Cu3P (Pm-3m) was studied in LDA (remark: doubtful: the cell is unstable against strain in DFT), where its elastic stiffness c11 equals 207.9 GPa, its elastic stiffness c12 equals 10.83 GPa and its elastic stiffness c44 equals -6.46 GPa.

Within SevenNet-l3i5 (machine-learned potential), RhCo4NiGa2 (R-3m) is found to have an elastic stiffness c11 of 279.1 GPa, an elastic stiffness c12 of 147.8 GPa, an elastic stiffness c13 of 117.0 GPa, an elastic stiffness c33 of 292.5 GPa and an elastic stiffness c44 of 29.54 GPa.

Within SevenNet-0 (machine-learned potential), Mn₇Co (R3̄m) is found to have an elastic stiffness c11 of 244.1 GPa, an elastic stiffness c12 of 154.3 GPa, an elastic stiffness c13 of 127.4 GPa, an elastic stiffness c33 of 314.9 GPa and an elastic stiffness c44 of 17.01 GPa.

KIn₃As₂Se₂ (P4̄m2) was studied in SG4 (remark: doubtful: the cell is unstable against strain in DFT), where its elastic stiffness c11 equals 66.48 GPa, its elastic stiffness c12 equals 13.13 GPa, its elastic stiffness c13 equals 28.53 GPa, its elastic stiffness c33 equals 60.41 GPa and its elastic stiffness c44 equals -12.85 GPa.

PbSiP₂ (I4̄2d) was studied in PET-MAD-S 1.6 (machine-learned potential) (remark: doubtful: the cell is unstable against strain in DFT), where its elastic stiffness c11 equals 124.6 GPa, its elastic stiffness c12 equals 60.13 GPa, its elastic stiffness c13 equals 39.82 GPa, its elastic stiffness c33 equals 51.82 GPa and its elastic stiffness c44 equals 22.17 GPa.

Within GGA-PBEsol, Ba₂ZnSeO₆ (Fm3̄m) is found to have an elastic stiffness c11 of 173.0 GPa, an elastic stiffness c12 of 111.9 GPa and an elastic stiffness c44 of 94.93 GPa.

Within PET-OMAD-S+D3(BJ) (machine-learned potential), Na₂InScSe₄ (I4̄) (remark: doubtful: it relaxed to a cell whose proportions differ from the given one's by over 8%) is found to have an elastic stiffness c11 of 72.11 GPa, an elastic stiffness c12 of 32.20 GPa, an elastic stiffness c13 of 21.52 GPa, an elastic stiffness c33 of 20.01 GPa and an elastic stiffness c44 of 7.07 GPa.

Within GGA-PBEsol, CaOsF₆ (R3̄m) (remark: doubtful: the cell is unstable against strain in DFT) is found to have an elastic stiffness c11 of -12.61 GPa, an elastic stiffness c12 of 155.1 GPa, an elastic stiffness c13 of 53.48 GPa, an elastic stiffness c33 of 138.3 GPa and an elastic stiffness c44 of -205.2 GPa.

TiC (P6̄m2) (on the lattice of WC) was studied in GGA-PBEsol (remark: doubtful: the result may have an error that comes from the set-up or the analysis), where its elastic stiffness c11 equals -499.4 GPa and its elastic stiffness c12 equals 1067 GPa.

Within SevenNet-l3i5 (machine-learned potential), Mg₄Au₈Al₃Si (Pm3̄m) is found to have an elastic stiffness c11 of 97.72 GPa, an elastic stiffness c12 of 101.9 GPa and an elastic stiffness c44 of 7.42 GPa.

Within PET-MAD-S 1.6 (machine-learned potential), AlB2N2Sb (P3m1) is found to have an elastic stiffness c11 of 150.5 GPa, an elastic stiffness c12 of 190.8 GPa, an elastic stiffness c13 of 87.86 GPa, an elastic stiffness c33 of 392.6 GPa and an elastic stiffness c44 of 93.40 GPa.

Within r²SCAN, CsAsO2 (P3121) (remark: doubtful: the cell is unstable against strain in DFT) is found to have an elastic stiffness c11 of 4.14 GPa, an elastic stiffness c12 of 40.72 GPa, an elastic stiffness c13 of 4.11 GPa, an elastic stiffness c33 of 44.62 GPa and an elastic stiffness c44 of 10.18 GPa.